[r2SCAN+rVV10 shifted to the HSE06 gap] CuCr2O7·2H2O (space group P21/c): index of refraction at 589 nm for light polarized 19° from the c-axis = 2.01, b-axis refractive index at 589 nm = 2.11, index of refraction at 35° to the a-axis for a wavelength of 589 nm = 2.16
[DFT-HSE06] Ba4LuIr3O12 (space group R-3m): max abs(m) in Ir atomic spheres = 0.62 Bohr magnetons, max abs(m) in O atomic spheres = 0.11 Bohr magnetons
[r2SCAN+rVV10] monoclinic strontium copper neptunium selenide (Sr2Cu2NpSe5) (space group C2/m): formation energy from the elements = -1.5 eV per atom
[DFT-r2SCAN] rhombohedral Ca3SF3 (space group R-3): effective mass of electrons = 1.90 m0
[DFT-r2SCAN] triclinic Ba2As2TeO9 (space group P-1): shear modulus of elasticity = 21.3 GPa, Young modulus = 55.7 GPa, lateral contraction ratio ν = 0.31, density = 4.99 g/cm^3, K = 47.6 GPa, universal anisotropy index (5G_V/G_R + K_V/K_R − 6) = 2.1
[DFT-r2SCAN] strontium fluorapatite (Sr5(PO4)3F): effective mass of electrons = 0.50 m0
[DFT-r2SCAN] monoclinic calcium silver ruthenium fluoride (CaAg2RuF8) (space group P2/m): largest local spin moment inside an integration sphere = 1.11 Bohr magnetons
[DFT-r2SCAN] Ti2CrIr2AuAl2 (space group P-4m2): absorption cross section per unit volume of a small sphere in water from 400 to 700 nm = 11 μm²/μm³, absorption cross section per unit volume of a small sphere in water from 700 to 1350 nm = 5.4 μm²/μm³
[r2SCAN+U] monoclinic chromium vanadium oxide (Cr2V4O13) (space group P21/c): linear pressure coefficient of E_g = -31.8 meV/GPa, calculated dE_g/d ln V = 1.25 eV, calculated slope of the minimum direct gap vs. ln(V/V_0) = 1.40 eV, relative change in magnetic moment per unit volumetric strain, (dM/M)/(dV/V) = 0.04, K = 39.5 GPa
[DFT-r2SCAN] monoclinic Y2Ni2Al3 intermetallic (space group C2/m): saturation magnetization = 0.063 T, DOS spin polarization at E_F = 9 %
[DFT-r2SCAN] tetragonal Ni2Rh5 intermetallic (space group I4/mmm): compression modulus = 251 GPa
[r2SCAN+rVV10] SrAg2InSe4 (space group I-42m): colour parameter L* = 59, color coordinate a* = -3, yellowness (b*) = -2, chroma (C*_ab) = 4